| formula | symmetry | case | method | remark | result |
|---|---|---|---|---|---|
| formation of Rh(CO)2* and SiH3Cl* from RhCl(CO)2* and SiH3* on the Si-terminated (011) facet of MnP-type RhSi (b < a < c setting) | - | - | rev-vdW-DF2 | further bonds break past the saddle | Rh–Cl distance in the transition state, breaking bond 2.51 Å; length of the forming Cl-Si bond in the transition state 2.86 Å; ν‡ (magnitude of the imaginary frequency, fixed slab) 82 cm-1; net adsorbate charge at the transition state from Bader analysis -0.42 e; ΔZPE‡ (forward) -0.03 eV |
| amorphous HfO2 capacitor with TiN(001) electrodes and 5.2 excess O atoms per nm² | - | N atom (bonded to 6 Ti at 2.08 to 2.32 Å; 2.1 Å into the electrode from the electrode's outer plane) in a stack | PBEsol ΔSCF on r2SCAN geometries | atoms' shifts narrowly missed their lab check; one small model of the interface; the stack has a lower, rebuilt form | N 1s BE (vs. EF, calibrated to one measured line) 397.19 eV; N 1s core-level shift relative to the mean binding energy inside the electrode -0.31 eV; initial-state contribution to the N 1s core-level shift relative to the mean line inside the electrode -0.24 eV; final-state relaxation contribution to the N 1s binding-energy shift with respect to the average line inside the electrode -0.07 eV |
| alpha-aluminum oxide | R-3c | Al-site Sr (Sr_Al), 1E20 defects/cm3 of charge -1, Sr relaxes away from the ideal site, phonon scattering by carriers not included | HSE06 (partly with r2SCAN force constants) + T-matrix and Boltzmann transport | the same calculation in r2SCAN missed its lab check on dopants that give free carriers; the defect's scattering is probably a little low | mean phonon-defect scattering rate at 2 THz (force-constant perturbation only) 0.72 ns⁻¹; mean phonon-defect scattering rate at 3 THz (force-constant perturbation only) 3.8 ns⁻¹; mean phonon-defect scattering rate at 4 THz (force-constant perturbation only) 14 ns⁻¹; mean phonon-defect scattering rate at 6 THz (force-constant perturbation only) 150 ns⁻¹; mean phonon-defect scattering rate at 8 THz (force-constant perturbation only) 160 ns⁻¹; mean phonon-defect scattering rate at 12 THz (force-constant perturbation only) 220 ns⁻¹ |
| the reaction Ru(cod)(CO)2* → Ru(cod)(CO)* + CO* on Ru(0001) | - | cod: 1,5-cyclooctadiene | rev-vdW-DF2 | this method puts whole depositions too far uphill | energy of reaction with all species adsorbed separately -0.04 eV |
| gas-phase reaction Ge(NEtMe)4 + H2O → Ge(NEtMe)3(OH) + HNEtMe | - | - | transition-state theory on ωB97M-V//PBE0-D3(BJ) | not checked against measurements; the barrier from the reactants' complex may be much higher | log10(k′/s⁻¹), with k′ the pseudo-first-order rate constant at 100 Pa co-reactant and 200 °C -6.0; log10(k′/s⁻¹), with k′ the pseudo-first-order rate constant at 100 Pa co-reactant and 300 °C -4.6; log10(k′/s⁻¹), with k′ the pseudo-first-order rate constant at 100 Pa co-reactant and 400 °C -3.5 |
| the gas-phase dissociative electron attachment e⁻ + GeCl2(OiPr) → GeCl2⁻ + OiPr | - | - | B2GP-PLYP-D3(BJ)//ωB97X-D3(BJ) | not checked against measurements | thermodynamic threshold (T = 0 K) 0.46 eV |
| W | Im-3m | In on W's site at the 1/2⟨111⟩ edge dislocation, Burgers vector 1/2⟨111⟩, line along ⟨112⟩, glide plane (110), one defect per 7.7 Å of line | RPBE on PBEsol geometries | the same calculation in r2SCAN missed its lab check | defect–dislocation binding energy, positive for attraction 1.55 eV |
| amorphous InGaZnO_x (In/Ga/Zn molar ratio 2/1/2) | - | O atom (bonded to 1 In, 1 Ga and 1 Zn at 1.82 to 2.06 Å), quenched, defect-free, sample ID 1 | LAK on r2SCAN geometries | such values missed their lab check; a learned potential made the glass; the sign means little, as η is near 1 | C_Q(¹⁷O) 4.61 MHz |
| wurtzite zinc oxide | - | Ag interstitial (Ag_i) | DD-RSH-CAM | a lower state may be missing; this method missed its lab check | upper limit of the stable charge-state range 2 e; minimum stable charge q_min 0.00 e |
| gas-phase reaction WCl5 + HOSiH2OSiH2OH → W(OSiH2OSiH2OH)Cl4 + HCl | - | path: proton relay through the neighboring OH; second reactant: a molecular model of a pair of neighbouring silanols; surface modeled: silica | r2SCAN-D4//ωB97X-D3(BJ) | not checked against measurements; the direct proton transfer may be lower; strong spin-orbit coupling is left out | enthalpy of the doublet transition state relative to the separated reactants at 298 K -41.1 kJ mol⁻¹ |
| gas-phase ion-pair formation e⁻ + InMePh → InMe⁺ + Ph⁻ + e⁻ | - | - | PBE0-D3(BJ)//ωB97X-D3(BJ) | not checked against measurements | thermodynamic threshold (T = 0 K) 7.90 eV |
| α-cristobalite SiO2(101) with 4.9 single silanols per nm² | - | C atom (in C6H20HfN3O3Sn; bonded to 3 H and N; C-N 1.47 Å; one of 2 alike) of the adsorbed product of the step Sn-O-H* + Hf(NMe2)4 → Sn-O-Hf(NMe2)3* + HNMe2 (earlier: SnCl4 binds at O-H and loses Cl as HCl, then H2O replaces the grafted group's Cl with OH, releasing HCl (three times)), coverage 0.61 per nm² | PBEsol ΔSCF on r2SCAN+rVV10 geometries | its lab check passed, but had no case like this; the product may have lower forms | C 1s XPS binding energy referred to the vacuum level of the surface before adsorption and calibrated to a single measured peak 291.56 eV |
| Ruddlesden–Popper (RP) compound Ba2ZrO4 | - | film orientation: (001), biaxial strain: +2%, space group: P42/ncm, axes: ideal Ruddlesden-Popper cell with a ≤ b | PBEsol on r2SCAN+rVV10 geometries | not checked against measurements | average oxygen Born charge along a -2.70 e; average Born effective charge of O along the b axis -2.70 e; mean cc component of the Born effective charge tensor of O -2.85 e |
| amorphous InGaZnO_x (In/Ga/Zn molar ratio 1/1/4) | - | O atom (bonded to 2 Ga and 2 Zn; to 2 Ga and 1 Zn without the defect; 3.07 Å from the defect) at an O vacancy holding one H (charge -1; as H on metal; the missing O was bonded to 1 In and 3 Zn; nearest metals Ga at 1.5 Å, In at 1.8 Å, Zn at 2.5 Å, Zn at 2.6 Å and Zn at 3.3 Å) | r2SCAN | not checked against measurements; a learned potential made the glass; metals trap two of the electrons, and in HSE06 such forms are almost never as stable as charge +1; without the cell's charged background, about 0.2 eV higher per unit of positive charge; with the core hole its sign may differ | initial-state contribution to the O 1s binding energy shift from the average over O atoms in the defect-free film 0.14 eV; initial-state O 1s core-level binding energy shift relative to the same atom in the defect-free structure -0.05 eV |
| polar orthorhombic (Pca21) ZrO2 with Gd on 3.12% of the cation sites and Ta on 3.12% of the cation sites | - | stress-free, one quasi-random Zr30GdTaO64 cell, uniform polarization reversal with the polar and spacer layers swapping roles | HSE06 on r2SCAN+rVV10 geometries | not checked against measurements; the band's highest image may be no saddle; may be too low, as this method's own top may lie elsewhere; another path to the same state is lower | polarisation switching barrier 36.9 meV per formula unit |
| Si4O5N2 on Si(001) | - | interstitial H (charge -1; 7.9 Å into the Si from the interface; nearest its centre are H at 0.0 Å, Si at 1.7 Å and Si at 2.4 Å) in a stack | PBEsol on HSE06 geometries | atoms' shifts narrowly missed their lab check; one small model of the interface | mean initial-state Si 2p core-electron binding energy shift (ΔCEBE) induced by the defect on 2 atoms lying 2.9 Å from its centre -0.27 eV; initial-state Si 2p binding energy shift due to the defect, for a single atom 4.2 Å from the defect centre -0.55 eV; mean initial-state Si 2p core-electron binding energy shift (ΔCEBE) induced by the defect on 5 atoms lying 4.4 Å from its centre -0.26 eV |